Computed values

Within scalar-relativistic r2SCAN, a single gas-phase pair of neutral Fe and Sb atoms (lowest-lying electronic state obtained) is found to have an E_HOMO at R = 1.3 Å of -4.51 eV, an E_HOMO at R = 1.4 Å of -4.45 eV, an E_HOMO at R = 1.5 Å of -4.52 eV, an E_HOMO at R = 1.6 Å of -4.75 eV, an E_HOMO at R = 1.8 Å of -4.72 eV and an E_HOMO at R = 2 Å of -4.96 eV.
Within scalar-relativistic r2SCAN, a single gas-phase pair of neutral Cl and Kr atoms (lowest-lying electronic state obtained) is found to have an E_HOMO at R = 1.1 Å of -2.14 eV, an E_HOMO at R = 1.2 Å of -2.09 eV, an E_HOMO at R = 1.3 Å of -2.03 eV, an E_HOMO at R = 1.4 Å of -1.96 eV, an E_HOMO at R = 1.5 Å of -1.71 eV and an E_HOMO at R = 1.6 Å of -2.06 eV.
a single gas-phase pair of neutral B and Kr atoms (lowest-lying electronic state obtained) was studied in scalar-relativistic r2SCAN, where its E_HOMO at R = 1.5 Å equals -3.49 eV, its E_HOMO at R = 1.6 Å equals -3.51 eV, its E_HOMO at R = 1.8 Å equals -3.59 eV, its E_HOMO at R = 2 Å equals -3.71 eV, its E_HOMO at R = 2.2 Å equals -3.88 eV and its E_HOMO at R = 2.4 Å equals -4.04 eV.
Within scalar-relativistic r2SCAN, an isolated pair of neutral C and Mn atoms (lowest electronic state found) is found to have an E_HOMO at R = 1.4 Å of -4.89 eV.
Within scalar-relativistic r2SCAN, an isolated pair of neutral Be and Pb atoms (lowest electronic state found) is found to have an E_HOMO at R = 1 Å of -5.08 eV, an E_HOMO at R = 1.1 Å of -5.02 eV, an E_HOMO at R = 1.2 Å of -4.92 eV, an E_HOMO at R = 1.3 Å of -4.79 eV, an E_HOMO at R = 1.4 Å of -5.01 eV and an E_HOMO at R = 1.5 Å of -5.08 eV.
the isolated neutral Se–Se diatomic system (lowest-lying electronic state obtained) was studied in scalar-relativistic r2SCAN, where its E_HOMO at R = 0.25 Å equals -3.27 eV, its E_HOMO at R = 0.3 Å equals -3.27 eV, its E_HOMO at R = 0.35 Å equals -4.26 eV, its E_HOMO at R = 0.4 Å equals -6.22 eV, its E_HOMO at R = 0.45 Å equals -3.62 eV and its E_HOMO at R = 0.5 Å equals -2.94 eV.
a single gas-phase pair of neutral Ni and Kr atoms (lowest-lying electronic state obtained) was studied in scalar-relativistic r2SCAN, where its E_HOMO at R = 1.2 Å equals -5.97 eV, its E_HOMO at R = 1.3 Å equals -5.53 eV, its E_HOMO at R = 1.4 Å equals -5.14 eV, its E_HOMO at R = 1.5 Å equals -4.59 eV, its E_HOMO at R = 1.6 Å equals -4.09 eV and its E_HOMO at R = 1.8 Å equals -3.43 eV.
Within scalar-relativistic r2SCAN, a single gas-phase pair of neutral Cl and Mn atoms (lowest-lying electronic state obtained) is found to have an E_HOMO at R = 1.1 Å of -4.09 eV, an E_HOMO at R = 1.2 Å of -4.88 eV, an E_HOMO at R = 1.3 Å of -4.76 eV, an E_HOMO at R = 1.4 Å of -4.58 eV, an E_HOMO at R = 1.5 Å of -4.42 eV and an E_HOMO at R = 1.6 Å of -4.32 eV.
Within scalar-relativistic r2SCAN, an isolated pair of neutral Kr and In atoms (lowest electronic state found) is found to have an E_HOMO at R = 1.3 Å of -2.64 eV, an E_HOMO at R = 1.4 Å of -2.63 eV, an E_HOMO at R = 1.5 Å of -2.62 eV, an E_HOMO at R = 1.6 Å of -2.61 eV, an E_HOMO at R = 1.8 Å of -2.60 eV and an E_HOMO at R = 2 Å of -2.62 eV.
Within scalar-relativistic r2SCAN, a single gas-phase pair of neutral Zr and I atoms (lowest-lying electronic state obtained) is found to have an E_HOMO at R = 0.35 Å of -4.97 eV, an E_HOMO at R = 0.4 Å of -3.75 eV, an E_HOMO at R = 0.45 Å of -3.71 eV, an E_HOMO at R = 0.5 Å of -4.49 eV, an E_HOMO at R = 0.6 Å of -2.58 eV and an E_HOMO at R = 0.7 Å of -3.22 eV.
Within scalar-relativistic r2SCAN, a single gas-phase pair of neutral Li and Tl atoms (lowest-lying electronic state obtained) is found to have an E_HOMO at R = 1.5 Å of -3.78 eV, an E_HOMO at R = 1.6 Å of -3.68 eV, an E_HOMO at R = 1.8 Å of -3.51 eV, an E_HOMO at R = 2 Å of -3.44 eV, an E_HOMO at R = 2.2 Å of -3.22 eV and an E_HOMO at R = 2.4 Å of -3.06 eV.
Within scalar-relativistic r2SCAN, a single gas-phase pair of neutral Al and Si atoms (lowest-lying electronic state obtained) is found to have an E_HOMO at R = 0.4 Å of -4.66 eV, an E_HOMO at R = 0.45 Å of -5.56 eV, an E_HOMO at R = 0.5 Å of -4.93 eV, an E_HOMO at R = 0.6 Å of -6.69 eV, an E_HOMO at R = 0.7 Å of -6.91 eV and an E_HOMO at R = 0.8 Å of -6.70 eV.